Task: estimate the WC result for NaCl-type TbN (+1.6% [111] uniaxial strain) (remark: doubtful).
Answer: density of states within about 0.2 eV of the Fermi energy 0.809 states/eV per atom and spin polarisation in the vicinity of the Fermi level -82.05 %

Q: What does DFT-PBEsol give for NiPt3Si4 in I4mm?
A: The density of states within about 0.2 eV of the Fermi energy is 0.180 states/eV per atom.

Task: estimate the DFT-PBE result for Pt₃Fe in Pm-3m (with the lattice vectors of Co₃Fe).
Answer: density of states within about 0.2 eV of the Fermi energy 1.085 states/eV per atom, average Fermi velocity 3.735 10⁵ m/s, spin polarisation in the vicinity of the Fermi level -31.05 % and maximum local spin moment 2.411 Bohr magnetons
As measured, unstrained Pt3Fe (phase not stated) has an ordered moment of 3.3 μB (for Fe).

Q: What does DFT-PBEsol give for α-SnO in P4/nmm?
A: The density of states within about 0.2 eV of the Fermi energy is 0.041 states/eV per atom.

Task: estimate the PBE+D3(BJ) result for VSn2S6 in P-3m1 (-1% biaxial strain in the (0001) plane).
Answer: density of states within about 0.2 eV of the Fermi energy 0.243 states/eV per atom, spin polarisation in the vicinity of the Fermi level 88.51 %, maximum local spin moment 1.040 Bohr magnetons, ΔE vs. the undeformed cell 1.689 meV/atom and mean biaxial stress (tension positive) -1.502 GPa

Task: estimate the rev-vdW-DF2 result for PbSi₃C₃Sn in P3m1 (-1.6% (0001) biaxial strain) (remark: doubtful: the k-mesh, or the interpolation on it, may be too coarse).
Answer: density of states within about 0.2 eV of the Fermi energy 0.209 states/eV per atom

Task: estimate the DFT-PBEsol result for Ag₆ZnSn in Pmm2.
Answer: density of states within about 0.2 eV of the Fermi energy 0.326 states/eV per atom

Task: estimate the DFT (LDA) result for NiSi in Pmmn (+1.2% (010) biaxial strain).
Answer: density of states within about 0.2 eV of the Fermi energy 0.279 states/eV per atom, average Fermi velocity 5.896 10⁵ m/s, ΔE vs. the undeformed cell 2.591 meV/atom and mean biaxial stress (tension positive) 2.800 GPa

Q: What does DFT-r2SCAN give for Eu₃STe₂ in P-3m1 (remark: doubtful)?
A: The density of states within about 0.2 eV of the Fermi energy is 0.333 states/eV per atom and the spin polarisation in the vicinity of the Fermi level is 95.21 %.

Q: What does rev-vdW-DF2 give for FeSe in P4/nmm (-1.5% (001) biaxial strain, out-of-plane dimension fixed) (remark: doubtful)?
A: The density of states within about 0.2 eV of the Fermi energy is 0.785 states/eV per atom, the average Fermi velocity is 2.454 10⁵ m/s, the ΔE vs. the undeformed cell is 4.744 meV/atom and the mean biaxial stress (tension positive) is -2.660 GPa.

Q: What does DFT-r2SCAN give for B2 NiTi in Pm-3m?
A: The density of states within about 0.2 eV of the Fermi energy is 1.245 states/eV per atom and the average Fermi velocity is 3.657 10⁵ m/s.

Task: estimate the PBEsol+SOC result for TiPdSi₂ in P2₁/m (-1.2% (100) biaxial strain).
Answer: density of states within about 0.2 eV of the Fermi energy 0.330 states/eV per atom